| crystal | theory | C-Si distance in the transition state (breaking bond) [Å] | magnitude of the transition state's imaginary frequency (rigid slab) [cm-1] | net Bader charge on the adsorbate in the transition state [e] | zero-point correction to the forward barrier [eV] |
|---|---|---|---|---|---|
| elementary step cyclo[C(CH2CH3)(SiI3)CHCHCHCH]* → C5H4Et* + SiI3* on the CoSi2(110) surface terminated by both cobalt and silicon | rev-vdW-DF2 | 2.35 | 99 | -0.67 | -0.10 |
| SiClCH3* → CH3* + SiCl* step on the Ni/Si-terminated NiSi(010) slab (bulk axes ordered b < a < c) | rev-vdW-DF2 | 2.09 | 102 | -0.16 | -0.04 |